| formula | space group | system | theory | remark | result | measured |
|---|---|---|---|---|---|---|
| TaNi<sub>4</sub>Ga | #12 | (100) surface, thickness t = 8.5 Å | r2SCAN+rVV10 | - | work function 4.8 eV | - |
| Fe<sub>2</sub>Ir | #12 | (100) surface, thickness t = 12.5 Å | HISS | doubtful: it includes the strain energy of another functional's geometry | surface formation energy 2.5 J/m² | - |
| L12 VPd<sub>3</sub> | - | - | r²SCAN | not the ground state | formation energy per atom -0.3 eV atom⁻¹ | - |
| U<sub>2</sub>Co<sub>3</sub>Ge | #194 | - | PBEsol+SOC | doubtful | electronic DOS in a window of about ±0.4 eV centered on the Fermi energy 1.708 states/eV per atom; maximum local spin moment 0.046 μB | - |
| ordered HfS<sub>1.2</sub>Se<sub>0.8</sub> | #12 | - | rVV10 | - | volume per atom 24 A^3/atom | - |
| HfPd<sub>2</sub>Cu | #59 | Zr<sub>Hf</sub>, substituted fraction x = 1/8 | r²SCAN | - | substitutional energy 0.1 eV | - |
| ordered MoS<sub>1.5</sub>Te<sub>0.5</sub> | #26 | 2D sheet, 2-layer | r2SCAN+rVV10 | - | computed band-gap energy 0.5 eV | - |
| Sr<sub>3</sub>MgIn<sub>2</sub> | - | slab model of the (110) surface, ~9 Å thick | r²SCAN | - | electronic DOS in a window of about ±0.2 eV centered on the Fermi energy 0.935 states/eV per atom | - |
| ZrPtSi2 | Cmcm | As substituting for Si (3-fold site), 1 in 36 | GGA-PBEsol | - | electronic DOS in a window of about ±0.4 eV centered on the Fermi energy 0.258 states/eV per atom | - |
| PdAu<sub>2</sub> | #166 | (11-20) surface, thickness t = 8.5 Å | MS-PBEl | doubtful: it includes the strain energy of another functional's geometry | surface formation energy 1.2 J/m² | - |
| TaNbNi<sub>8</sub>Al<sub>2</sub> | #115 | - | HSE | - | electronic DOS in a window of about ±0.4 eV centered on the Fermi energy 0.595 states/eV per atom; formation energy referenced to the F-43m phases of NbNi<sub>4</sub>Al and TaNi<sub>4</sub>Al -0.595 meV per atom | - |
| wadsleyite (Mg<sub>2</sub>SiO<sub>4</sub>) | - | Ag<sub>Si</sub>, substituted fraction x = 1/8 | DD-r2SCANH | - | computed widest band gap in the vicinity of the Fermi level 3.771 eV; computed HOMO-LUMO gap 3.515 eV; total magnetic moment per cell 3 μB; maximum local spin moment 0.668 μB | undoped Mg2SiO4 (forsterite, Pnma): band gap 8.7 eV (300 K, normal-incidence specular reflectance) |
| V<sub>2</sub>CuGa | #11 | (010) surface, thickness t = 9.4 Å | GGA-PBEsol | - | electronic DOS in a window of about ±0.2 eV centered on the Fermi energy 0.750 states/eV per atom | - |
| Ba4ZnIn2 | I4/mmm | Ga substituting for In, 1 in 8 | r2SCAN+SOC | doubtful: it includes the strain energy of another functional's geometry | substitutional energy 0.3 eV | - |
| Rh<sub>4</sub>ZnGe<sub>2</sub> | #123 | neutral N<sub>i</sub>, 28-atom simulation cell | HSE | - | electronic DOS in a window of about ±0.4 eV centered on the Fermi energy 0.214 states/eV per atom | - |
| Fr<sub>2</sub>Na<sub>3</sub>Br<sub>5</sub> | #12 | - | HSE | - | computed widest band gap in the vicinity of the Fermi level 4.899 eV; computed HOMO-LUMO gap 4.899 eV | - |
| InGa2AlAs4 | C2/m | neutral Cu interstitial, 32-atom cell | r²SCAN | - | electronic DOS in a window of about ±0.4 eV centered on the Fermi energy 0.291 states/eV per atom | - |
| Rb5ClI4 | Immm | (100) surface, 10.0 Å film | HSE | - | electron affinity (EA) 1.5 eV | - |
| LaYPd<sub>2</sub> | #123 | Pt<sub>Pd</sub>, substituted fraction x = 1/16 | optB88-vdW | - | electronic DOS in a window of about ±0.4 eV centered on the Fermi energy 0.821 states/eV per atom | - |
| ordered ZnS<sub>0.75</sub>Te<sub>0.25</sub> | #8 | - | N12 | - | strong-absorption edge at α = 10 × 10⁴ cm⁻¹ 3.232 eV; optical reflectance for 589 nm light 22.22 %; refractive index at a wavelength of 589 nm 2.783; imaginary refractive index (589 nm) 0.042; refractive index at a wavelength of 193 nm 1.981; imaginary refractive index (193 nm) 2.445 | - |
| TiAu<sub>2</sub> | #139 | Bi<sub>Ti</sub>, substituted fraction x = 1/9 | OFR2 | - | electronic DOS in a window of about ±0.4 eV centered on the Fermi energy 0.545 states/eV per atom; spin polarization near the Fermi level 37.38 %; total magnetic moment per cell 4.271 μB; maximum local spin moment 0.514 μB | - |
| SnPb₂STeSe | Cm | - | HSE | - | formation energy per atom -0.5 eV atom⁻¹ | - |
| Ca<sub>5</sub>MgS<sub>6</sub> | #12 | (010) surface, thickness t = 17.7 Å | MACE-MPA-0 (machine-learned potential) | - | surface formation energy 0.9 J/m² | - |
| GaAl<sub>5</sub>As<sub>5</sub>Sb | #156 | Se<sub>Sb</sub>, substituted fraction x = 1/4 | r²SCAN | doubtful | substitutional energy -0.6 eV | - |
| hP16-WB<sub>3</sub> | #194 | C<sub>B</sub>, substituted fraction x = 1/36 | HSE | - | electronic DOS in a window of about ±0.4 eV centered on the Fermi energy 0.089 states/eV per atom | - |
| Pb<sub>4</sub>CdS<sub>5</sub> | #71 | (100) surface, thickness t = 4.1 Å | GGA-PBEsol | doubtful: the cells may differ in a second way, such as a distortion that only some of them made, so their differences needn't come from the stated change | ionization potential (IP) 5.0 eV | - |
| CaPt<sub>2</sub>Au<sub>4</sub> | #139 | - | r2SCAN+SOC | - | formation energy per atom -0.4 eV atom⁻¹ | - |
| Mg<sub>8</sub>Sb<sub>3</sub>AsN<sub>2</sub> | #38 | - | HSE | doubtful: it includes the strain energy of another functional's geometry | formation energy referenced to the I4/mmm phases of Mg<sub>4</sub>Sb<sub>2</sub>N and Mg<sub>4</sub>As<sub>2</sub>N 11.29 meV per atom | - |
| In7GaSe8 | R3m | sheet, 2 layers | rMS-RPBEl | doubtful | electron affinity (EA) 4.3 eV | - |
| wurtzite MgS | - | (11-20) surface, thickness t = 6.0 Å | r2SCAN+D4 | doubtful: it includes the strain energy of another functional's geometry | surface formation energy 0.7 J/m² | - |
| MgLaCu<sub>2</sub> | #194 | (10-10) surface, thickness t = 7.9 Å | HSE03 | - | computed band-gap energy 0.0 eV | - |
| TiO<sub>2</sub>-II | - | Ba<sub>Ti</sub>, substituted fraction x = 1/16 | PET-OMat-S (machine-learned potential) | - | substitutional energy 5.9 eV | - |